O vacancy near the amorphous La2O3/amorphous SiO2 interface, 1.2 Å into the amorphous SiO2 from interface 1, total charge 0, reaction: Si-Si + HF → Si-F + H-Si; r2SCAN+rVV10 + transition-state theory with a kT/h prefactor (remark: one path at one site in one model; may include a change elsewhere in the stack; not checked against measurements); log10 of the ZPE-corrected forward rate constant in s⁻¹ at 125 °C -4.6; log10 of the ZPE-corrected forward rate constant in s⁻¹ at 400 °C 2.8
6-atom molybdenum nucleus on the clean monoclinic WO3(001) surface, lowest form found, unreacted with the surface; r2SCAN+rVV10 (remark: this method missed its lab check; an atom lies within the surface); energy per atom above the bulk-metal reference 1.75 eV; E_bind per atom, free-atom reference (positive = stable) 4.24 eV; dissociation energy into adsorbed 4-atom and 2-atom clusters 0.15 eV
the reaction [CH3][N]1[SiH2]2[N]([CH3])[C]12[CH3]* → cyclo[C(CH3)N(CH3)SiH2N(CH3)]* on Ni/Si-terminated NiSi(010) (axes b < a < c); r2SCAN+rVV10//rev-vdW-DF2 (remark: the same calculation in rev-vdW-DF2 missed its lab check; a bond is so stretched that an adsorbate may be little more than its pieces; further bonds break past the saddle); energy barrier for the surface reaction from the adsorbed initial state 0.48 eV
AlN in P63mc, Cr on Al's site at the threading screw (c-type) dislocation, Burgers vector [0001], line along [0001], lowest core structure found, one defect per 10.0 Å of line; r²SCAN; nearest-neighbor distance of Cr at the dislocation core, charge state -1 2.08 Å; Löwdin charge on Cr at the dislocation core in charge state -1 1.21 e; local magnetic moment of Cr at the dislocation core, charge state -1 (Hirshfeld partitioning) 3.48 μB; distance of the lowest-energy site from the dislocation core centre, charge state -1 1.7 Å; excess Voronoi volume, in the undecorated dislocation core, of the lowest-energy site for defect charge -1 18.8 %